{"compound": "bare Mo(110) versus amorphous SiO2 with 4.1 F per nm²", "system": "initial uptake of MoCl5 after the inhibitor (dimethylamino)trimethylsilane (100 Pa; a full layer wherever it stays), precursor pressure of 10 Pa", "method": "transition-state theory on rev-vdW-DF2//r²SCAN+rVV10 (no better than guessing on published processes)", "remark": "this method missed its lab check on sticking probabilities; first steps on ideal surfaces, not a film's selectivity; one patch of a glass that a learned potential made; the limits are for a further step that takes 1 s or no time; the slab has a lower form; this approach missed its lab check on selectivity; uptake on Mo(110) may be too high; uptake on fluorinated SiO2 is rough", "lower limit of log10 of the uptake rate on Mo(110) over that on fluorinated SiO2 (250 °C)": 11.5, "lower limit of log10 of the uptake rate on Mo(110) over that on fluorinated SiO2 (400 °C)": 10.1, "lower limit of log10 of the uptake rate on Mo(110) over that on fluorinated SiO2 (550 °C)": 9.1, "upper limit of log10 of the uptake rate on Mo(110) over that on fluorinated SiO2 (250 °C)": 15.2, "upper limit of log10 of the uptake rate on Mo(110) over that on fluorinated SiO2 (400 °C)": 15.8, "upper limit of log10 of the uptake rate on Mo(110) over that on fluorinated SiO2 (550 °C)": 16.2}